Calculated properties

With rev-vdW-DF2, we obtain for the band of the Si-O stretch of O bonded to Mo and Si (mixed with the Mo-O stretch of O bonded to Mo and Si; one mode per cell) at the reacting site after the step O-MoCl4* + NH3 → O-MoCl3(NH2)* + HCl (earlier: MoCl5 binds at O-H and loses Cl as HCl) on α-cristobalite SiO2(101) with 4.9 single silanols per nm² (1.6 nm² cell) (remark: the product may have lower forms) a mean length of the stretching bonds of 1.673 Å. Calculations on the band of the antisymmetric Mo-F stretch of F bonded to Mo (the lower in wavenumber of 2 such; one mode per cell) at the reacting site after the step MoF6 → MoF5* + F* on clean Ir(111) (1.0 nm² surface cell) with rev-vdW-DF2 (remark: the product may have lower forms) yield a mean length of the stretching bonds of 1.849 Å. Calculations on the band of the C-C stretch of CH bonded to two C (mixed with the Si-C stretch of C bonded to two C and Si; bend of CH bonded to two C; the 3rd highest in wavenumber of 3 such; one mode per cell) at the reacting site after the step N-H* + SiPh(OMe)3 → N-SiPh(OMe)2* + MeOH on β-Si3N4(0001) with 6.0 NH2 and 6.0 NH per nm² (1.5 nm² cell) with r²SCAN+rVV10 (remark: the product may have lower forms) yield a mean length of the stretching bonds of 1.398 Å, a Cartesian force constant between the bond's two atoms (along the bond) of 30.8 eV/Å² and a share of the named motion in the band of 35 %. With rev-vdW-DF2, we obtain for the band of the C-H stretch of CH bonded to two C and Ru (5 modes per cell) at the reacting site after the step RuCp2 → Ru(C5H5)* + C5H5* on clean Mo(110) (1.1 nm² surface cell) (remark: the product may have lower forms) a mean length of the stretching bonds of 1.089 Å. Calculations on the band of the symmetric Ru-Ti stretch of Ti bonded to two Cl and four Ru (mixed with the symmetric Ti-Cl stretch of Cl bonded to Ru and Ti; one mode per cell) at the reacting site before the step TiCl2* → TiCl* + Cl* (earlier: TiCl4 dissociates at its bond to Cl, then the fragment gives Cl to the face) on bare Ru(0001) (1.0 nm² cell) with DFT (PBEsol) yield a mean length of the stretching bonds of 2.424 Å. Calculations on the band of the Hf-O stretch of OH bonded to two Hf (one mode per cell) at the reacting site after the step O-H* + MoOCl4 → O-MoOCl3* + HCl on hydroxylated monoclinic HfO2(-111), with 2.3 terminal OH and 2.3 bridging OH per nm² (1.3 nm² cell) with DFT (PBEsol) (remark: other bonds also changed, which the equation doesn't show; the product may have lower forms) yield a mean length of the stretching bonds of 2.062 Å. Calculations on the band of the Ti-O stretch of OH bonded to Ga and Ti (mixed with the Ga-O stretch of O bonded to Ga and Ti; one mode per cell) at the reacting site after the step O-H* + TiCl4 → O-TiCl3* + HCl on amorphous InGaZnO<sub>4</sub> with 6.9 OH/nm² (1.2 nm² surface cell) with DFT (PBEsol) (remark: one small patch, and a learned potential made the glass; the product may have lower forms) yield a mean length of the stretching bonds of 2.026 Å. With r²SCAN+rVV10, we obtain for the band of the Si-N stretch of NH2 bonded to Si (4 modes per cell) at the reacting site before the step N-H* + MoO2Cl2 → N-MoO2Cl* + HCl on NH<sub>2</sub>/H-terminated Si(100)-(2×1) (one of each per dimer, all NH<sub>2</sub> on the same side of the dimer row) (1.2 nm² surface cell) a mean length of the stretching bonds of 1.743 Å and a Cartesian force constant between the bond's two atoms (along the bond) of 19.8 eV/Å².